Simulation summary

## ilmenite-type NbNaO<sub>3</sub>
DFT (r2SCAN) results
energy gain upon hole self-trapping: 0.89 eV
self-trapped hole level depth: 2.55 eV

## trirutile-type Li<sub>2</sub>GeF<sub>6</sub>
DFT (r2SCAN) results
energy gain upon hole self-trapping: 1.67 eV
self-trapped hole level depth: 4.31 eV

## KSiBO<sub>4</sub> (I-4)
DFT (r2SCAN) results
energy gain upon hole self-trapping: 0.75 eV
self-trapped hole level depth: 1.90 eV

## MgSeO<sub>3</sub> (Pnma)
DFT (r2SCAN) results
energy gain upon hole self-trapping: 0.47 eV
self-trapped hole level depth: 1.44 eV

## antifluorite K<sub>2</sub>O
DFT (r2SCAN) results
energy gain upon hole self-trapping: 0.38 eV
self-trapped hole level depth: 1.10 eV

## pyrochlore Hf<sub>2</sub>La<sub>2</sub>O<sub>7</sub>
DFT (r2SCAN) results
energy gain upon hole self-trapping: 0.59 eV
self-trapped hole level depth: 1.80 eV

## ScMgRbF<sub>6</sub> (F-43m)
DFT (r2SCAN) results
energy gain upon hole self-trapping: 1.46 eV
self-trapped hole level depth: 3.35 eV

## KPF<sub>6</sub>Kr (F-43m)
DFT (r2SCAN) results
energy gain upon hole self-trapping: 1.89 eV
self-trapped hole level depth: 4.52 eV

## CdNa<sub>2</sub>SiO<sub>4</sub> (Pc)
DFT (r2SCAN) results
energy gain upon hole self-trapping: 0.66 eV
self-trapped hole level depth: 1.77 eV

## Ba(OH)Br·2H<sub>2</sub>O (P4/nmm)
r2SCAN+rVV10 results
energy gain upon hole self-trapping: 1.01 eV
self-trapped hole level depth: 3.47 eV

## Cd<sub>4</sub>MgCl<sub>10</sub> (R-3m)
r2SCAN+rVV10 results
energy gain upon hole self-trapping: 0.67 eV
self-trapped hole level depth: 2.31 eV
hole polaron hopping barrier: 0.16 eV

## MgCaCs<sub>2</sub>Cl<sub>6</sub> (Fm-3m)
r2SCAN+rVV10 results
energy gain upon hole self-trapping: 0.72 eV
self-trapped hole level depth: 2.32 eV

## KNaMg2Cl6 (R3)
r2SCAN+rVV10 results
energy gain upon hole self-trapping: 1.08 eV
self-trapped hole level depth: 3.00 eV

## elpasolite YLiCs<sub>2</sub>Cl<sub>6</sub> (Fm-3m)
r2SCAN+rVV10 results
energy gain upon hole self-trapping: 0.67 eV
self-trapped hole level depth: 2.34 eV

## Be<sub>2</sub>PO<sub>6</sub>B (P2<sub>1</sub>)
DFT (r2SCAN) results
energy gain upon hole self-trapping: 0.94 eV
self-trapped hole level depth: 2.36 eV

## NaAlF4 (Cmcm)
r2SCAN+rVV10 results
energy gain upon hole self-trapping: 1.94 eV
self-trapped hole level depth: 4.89 eV